Computed values

[r²SCAN+U] Fe2GaO2(BO3) (space group Pbam): mean Bader basin volume (Fe) = 9.4 Å³, mean Bader basin volume (Ga) = 7.1 Å³, mean Bader basin volume (B) = 1.6 Å³, mean Bader basin volume (O) = 12.2 Å³
[r²SCAN] Ba3Ge3Pt (space group C2/m, monoclinic): mean Bader basin volume (Ba) = 29.6 Å³, mean Bader basin volume (Pt) = 28.3 Å³, mean Bader basin volume (Ge) = 30.0 Å³
[r²SCAN] LaRh2Y2 (space group Cmcm, orthorhombic): mean Bader basin volume (La) = 24.4 Å³, mean Bader basin volume (Y) = 18.4 Å³, mean Bader basin volume (Rh) = 33.1 Å³
[r²SCAN] CaRu2Sb2 (space group I4/mmm): mean Bader basin volume (Ca) = 14.9 Å³, mean Bader basin volume (Ru) = 21.4 Å³, mean Bader basin volume (Sb) = 25.4 Å³
[r²SCAN] YNbPt2Sn2 (space group Pmn21): mean Bader basin volume (Y) = 15.2 Å³, mean Bader basin volume (Nb) = 15.7 Å³, mean Bader basin volume (Pt) = 26.8 Å³, mean Bader basin volume (Sn) = 23.7 Å³
[r²SCAN] Ge2PdPtSr (space group P4/nmm, tetragonal): mean Bader basin volume (Sr) = 17.8 Å³, mean Bader basin volume (Pd) = 20.9 Å³, mean Bader basin volume (Pt) = 25.0 Å³, mean Bader basin volume (Ge) = 17.4 Å³
[r²SCAN+rVV10] AgRbSTe2Zr (space group P2_1/m, monoclinic): mean Bader basin volume (Rb) = 27.7 Å³, mean Bader basin volume (Ag) = 20.8 Å³, mean Bader basin volume (Zr) = 14.0 Å³, mean Bader basin volume (Te) = 40.9 Å³, mean Bader basin volume (S) = 28.4 Å³
[r²SCAN+rVV10] Br6InK2Rb3 (space group C2/m, monoclinic): mean Bader basin volume (Rb) = 29.3 Å³, mean Bader basin volume (K) = 22.3 Å³, mean Bader basin volume (In) = 32.9 Å³, mean Bader basin volume (Br) = 47.1 Å³
[r²SCAN+rVV10] Cd2Cl6Pb (space group P-31m, trigonal): mean Bader basin volume (Pb) = 24.5 Å³, mean Bader basin volume (Cd) = 15.7 Å³, mean Bader basin volume (Cl) = 30.8 Å³
[r²SCAN] ordered TiGe1.5Si0.5 (space group Pmma, orthorhombic): mean Bader basin volume (Ti) = 10.4 Å³, mean Bader basin volume (Ge) = 18.7 Å³, mean Bader basin volume (Si) = 16.6 Å³
[r²SCAN] Cu2HgO4 (space group I41/a): mean Bader basin volume (Cu) = 8.9 Å³, mean Bader basin volume (Hg) = 16.6 Å³, mean Bader basin volume (O) = 10.8 Å³
[r²SCAN] Cu6ScZr (space group Pmm2, orthorhombic): mean Bader basin volume (Sc) = 10.2 Å³, mean Bader basin volume (Zr) = 13.4 Å³, mean Bader basin volume (Cu) = 14.8 Å³